First-principles data

| Compound | Symmetry | Case | Functional | Remark | Result |
|---|---|---|---|---|---|
| In2Sr6N | P-1 | - | r2SCAN meta-GGA | - | bulk modulus 25 GPa |
| Zn2GeSiN4 | Pmn21 | (010) surface | r2SCAN meta-GGA | - | ionization energy 5.25 eV |
| SrZnCl4 | I41/a | - | Boltzmann equation in r2SCAN+rVV10 | - | share of the lattice thermal conductivity that is tunnelling between modes at 300 K by the Boltzmann equation in r2SCAN 16.00 %; ratio of the lattice thermal conductivity in r2SCAN with dispersion forces at 300 K in the best direction to that in the worst 1.22; lattice thermal conductivity in r2SCAN with dispersion forces at 300 K in the worst direction 1.29 W/(m K); mean width of the phonons, as a share of their frequency, in r2SCAN with dispersion forces at 300 K 3.7 %; mean lattice thermal conductivity at 300 K by the Boltzmann equation in r2SCAN 1.48 W/(m K) |
| Nb3FeBi6O18 | P1 | - | r2SCAN meta-GGA | - | bulk modulus 71 GPa |
| Ru3Mn | P63/mmc | - | r2SCAN meta-GGA | - | bulk modulus 235 GPa |
| Nb2BS MAX phase | - | - | r2SCAN meta-GGA | - | bulk modulus 191 GPa |
| LaV3O9 | P21/m | - | BSE on r2SCAN | - | linear dichroism of the O K edge 3.68 Mb; depth of the O K edge's first peak under the conduction band by the Bethe-Salpeter equation 2.8 eV |
| ZnMg4Ca | Pmma | - | DFT (PBEsol) | - | shear modulus 16 GPa; Young's modulus 42 GPa |
| La3Sb2Te | Immm | - | r2SCAN+rVV10 | - | bulk modulus 59 GPa |
| AcVO4 | P21/c | (010) surface | r2SCAN+rVV10 | - | surface energy 0.75 J/m2 |
| IrCa6Sr2 | Fm-3m | - | r2SCAN meta-GGA | - | bulk modulus 17 GPa |
| CaLi2SiO4 | I-42m | temperature: 300 | HSE06 hybrid DFT | - | lattice thermal conductivity in its best direction at 300 K by the Boltzmann equation in HSE06 7.40 W/(m K); mean lattice thermal conductivity with one isotope of each element at 300 K by the Boltzmann equation in HSE06 6.63 W/(m K); share of the heat-carrying phonons' scattering that is by four-phonon collisions at 300 K by the Boltzmann equation in HSE06 13.3 %; free path beyond which half of the heat is carried at 300 K by the Boltzmann equation in HSE06 18.5 nm; lattice thermal conductivity along a at 300 K by the Boltzmann equation in HSE06 7.40 W/(m K); lattice thermal conductivity along b at 300 K by the Boltzmann equation in HSE06 7.40 W/(m K) |
| IrCs4O4 | C2/m | temperature: 300, mass of: Cs, mass: 39.1 | Boltzmann equation in r2SCAN, with Cs's mass set to 39.1 | - | mean width of the phonons, as a share of their frequency, at 300 K by the Boltzmann equation in r2SCAN, with one element's mass changed 4.57 %; share of the lattice thermal conductivity that is tunnelling between modes at 300 K by the Boltzmann equation in r2SCAN, with one element's mass changed 15.98 %; share of the heat-carrying phonons' scattering that is by four-phonon collisions at 300 K by the Boltzmann equation in r2SCAN, with one element's mass changed 13.7 %; free path beyond which half of the heat is carried at 300 K by the Boltzmann equation in r2SCAN, with one element's mass changed 8.8 nm |
| Cs2PSe5 | P-1 | - | HSE06 with spin-orbit coupling where it matters | - | mean electron effective mass 1.17 m_e |
| chalcopyrite SnBeAs2 | - | - | r2SCAN meta-GGA | without LO-TO splitting | highest zone-center phonon frequency 516 cm-1 |
| ZnY3N | Pm-3m | - | r2SCAN meta-GGA | - | shear modulus 66 GPa; Young's modulus 159 GPa |